| crystal | space group | theory | remark | result |
|---|---|---|---|---|
| InMg8 | I4/mmm, tetragonal | r²SCAN | - | unscreened intraband plasma energy 6.74 eV; lowest unscreened intraband plasma energy over electric-field directions 6.60 eV; energy of the lowest plasmon mode 11.26 eV; −Re(ε)/Im(ε) at a wavelength of 633 nm 2.6; opaque-surface solar absorptance α_sol 12 %; visible transmittance T_vis at a film thickness of 10 nm 21 % |
| BiF6Rh | R-3, rhombohedral | r²SCAN | - | shortest Rh–F bond length 1.98 Å; shortest Bi–F bond length 2.27 Å |
| Pt5RhY6 | Immm, orthorhombic | r²SCAN | - | Re(ε) at 633 nm -6.0; imaginary part of the dielectric constant at a wavelength of 633 nm 9.8 |
| Ag6Mg5Sc | Immm, orthorhombic | r²SCAN | metallic, and in good metals electrons carry most of the heat | Pugh's ratio B/G 2.32; speed of sound (longitudinal) 4.31 km/s; transverse elastic wave velocity vt 2.25 km/s; average sound velocity 2.52 km/s; Debye temperature TD 284 K; κph,min 0.70 W m-1 K-1 |
| Au4CaGa2Zn | R-3m, rhombohedral | r²SCAN | - | Ca 3d contribution to N(EF) in states per eV per Ca atom 0.29; Au 5d contribution to N(EF) in states per eV per Au atom 0.077; Zn 3d contribution to N(EF) in states per eV per Zn atom 0.005; Ga 4s contribution to N(EF) in states per eV per Ga atom 0.099; Ga 4p contribution to N(EF) in states per eV per Ga atom 0.42 |
| C10H14CrN2NaO8 | C2/c, monoclinic | r2SCAN+rVV10 shifted to the HSE06 gap | - | refractive index in the long-wavelength limit 1.63; ion-clamped dielectric constant 2.66; n(589 nm) 1.65; birefringence Δn at long wavelengths 0.090; Δn at 589 nm 0.097; Abbe number 57 |
| P4Zn | P21/c, monoclinic | HSE | - | calculated direct gap Eg^dir 0.85 eV; bandgap calculated with spin–orbit coupling (SOC) 0.69 eV |
| Br6Ga2Ra | R3, rhombohedral | r2SCAN+rVV10 | - | mh* (ab plane) 8.7 m0; hole effective mass along [001] 1.1 m0 |
| Ni2S4Sr | P21/m, monoclinic | r²SCAN | - | calculated direct gap Eg^dir 0.76 eV |
| N2SeZr2 | P-3m1, trigonal | r²SCAN | - | electron effective mass in the ab plane 0.35 m0; electron effective mass along [001] 0.76 m0 |
| YbCO3 | Pmmn | HSE | - | calculated direct gap Eg^dir 3.33 eV; bandgap calculated with spin–orbit coupling (SOC) 2.68 eV; calculated minimum vertical band gap in the presence of SOC 2.70 eV |
| Be2CsF8Mo | R-3, rhombohedral | r2SCAN+U | - | volume per atom 15.4 Å^3/atom |
| Cs2GdI6Li | Fm-3m, cubic | r2SCAN+rVV10 | - | volume per atom 42.1 Å^3/atom |
| Bi2Sc3Se | Fddd, orthorhombic | r²SCAN | - | number of electrons in occupied 3d states per Sc atom 1.8; occupied Sc 3d band centre relative to EF -2.67 eV; number of electrons in occupied 6s states per Bi atom 1.7; occupied Bi 6s band centre relative to EF -11.47 eV; number of electrons in occupied 6p states per Bi atom 4.0; occupied Bi 6p band centre relative to EF -2.90 eV |
| Br6CrRb2Sn | I4/mmm, tetragonal | r2SCAN+U+rVV10 | - | number of electrons in occupied 5p states per Sn atom 1.5; number of electrons in occupied 4p states per Br atom 5.5; occupied Br 4p band centre relative to EF -3.75 eV |
| CNi2Ti4 | Fd-3m, cubic | r²SCAN | - | number of electrons in occupied 3d states per Ti atom 2.9; occupied Ti 3d band centre relative to EF -2.06 eV; number of electrons in occupied 3d states per Ni atom 8.8; occupied Ni 3d band centre relative to EF -2.48 eV; number of electrons in occupied 2p states per C atom 3.4; occupied C 2p band centre relative to EF -3.48 eV |
| Co3GaMg2 | P63/mmc, hexagonal | r²SCAN | - | ε2^inter(0.5 eV) 94; ε2^inter(0.75 eV) 81; ε2^inter(1 eV) 52; ε2^inter(1.25 eV) 35; ε2^inter(1.5 eV) 27; ε2^inter(2 eV) 14 |
| MgCr2O6 | C2/m | r2SCAN+U | - | mean Bader charge on magnesium atoms 1.78 e; mean Bader charge on chromium atoms 2.15 e; mean Bader charge on oxygen atoms -1.02 e |
| Sc4Ru2RhIn | R-3m | r²SCAN | - | interband ε2 averaged over 800–2500 nm 44 |
| F4Li2Ni | Imma, orthorhombic | r2SCAN+U | - | formation energy -2.80 eV atom⁻¹ |
| Li3PaV2Te6 | C2/m | r2SCAN+rVV10 | - | shortest V–Te bond length 2.86 Å; shortest Li–Te bond length 2.87 Å; shortest Pa–Te bond length 2.99 Å |
| Mn2Na2Se6V | C2/m, monoclinic | r²SCAN | - | number of electrons in occupied 3d states per Mn atom 5.3; occupied Mn 3d band centre relative to EF -3.61 eV; number of electrons in occupied 3d states per V atom 3.7; occupied V 3d band centre relative to EF -1.54 eV; number of electrons in occupied 4p states per Se atom 4.8; occupied Se 4p band centre relative to EF -2.95 eV |
| CaNi4Ge6 | I-42m | r²SCAN | - | shear modulus G 45.2 GPa; elastic modulus (E) 120 GPa; Poisson's ratio 0.32; mass per unit volume 6.86 g/cc; bulk modulus under hydrostatic loading 113 GPa; Ranganathan–Ostoja-Starzewski anisotropy index 0.45 |
| Hf2RuV3 | P63/mmc, hexagonal | r²SCAN | - | electric field gradient Vzz at Hf -2.56 ×10²¹ V/m²; hafnium electric field gradient (EFG) asymmetry parameter 0.00; Hf quadrupolar coupling magnitude 208 MHz; highest nuclear quadrupole resonance frequency of hafnium 44.6 MHz; electric field gradient Vzz at V 1.51 ×10²¹ V/m²; vanadium electric field gradient (EFG) asymmetry parameter 0.59 |